First-principles data

| formula | space group | functional | result |
|---|---|---|---|
| SmAuPb | P63/mmc | DFT-r2SCAN | reflectance (450 nm) 50 %; reflectance (550 nm) 50 %; reflectance (633 nm) 53 %; reflectance (650 nm) 53 % |
| Sr2Rh3ZnGa4 | P-4m2 | DFT-r2SCAN | states at the Fermi level 0.51 per eV per atom |